At the r²SCAN+U level, monoclinic SrCr₄O₆ in P2₁/m (remark: the magnetic order is undecided) shows a max. atomic moment of 2.99 Bohr magnetons, a saturation magnetization of 0.00 T, a modulus of the electron spin polarization P(EF) of 0.0 % and a lowest energy among non-FM spin configurations, referenced to FM of -96 meV per magnetic atom.
At the hybrid DFT (HSE06) level, monoclinic MnFeO₃ in Cc shows an Eg (HSE06) of 2.49 eV.
At the DFT (r2SCAN) level, hexagonal AlNbN₂ in P6₃/mmc shows a calculated minimum direct energy gap of 1.50 eV.
According to DFT (r2SCAN), tetragonal TaCo₇P₂ in I4/mmm has an E_form of -0.27 eV per atom.
At the DFT-PBE level, Rh3Sn in P63/mmc shows a shear modulus μ of 74 GPa and a Young's modulus E of 198 GPa.
According to r²SCANh, cubic Ca₂SiS₄ in Fd3̄m has a cell volume per atom of 22.4 Å³ per atom.
According to DFT (r2SCAN), Fe2NiRh in P4/mmm has a net spin moment of 1.99 μB per atom.
At the r²SCAN+U level, monoclinic KNaCoO₃ in C2/c shows a cell volume per atom of 13.3 Å³ per atom.
At the DFT (r2SCAN) level, BaHg2Bi2 in P-3m1 shows a calculated bandgap of 0.00 eV.
According to DFT-PBE, trigonal YH in P3̄m1 has a net spin moment of 0.00 μB per atom.
At the PBEsol against the same mixture level, triclinic OsGe₄P₄ in P1 (compare: mixture) shows a PBEsol decomposition energy ΔE_decomp (compound minus competing-phase mixture) of 44 meV/atom.
At the hybrid DFT (HSE06) level, RbAg2VS4 in Ama2 shows a calculated minimum direct energy gap of 2.00 eV.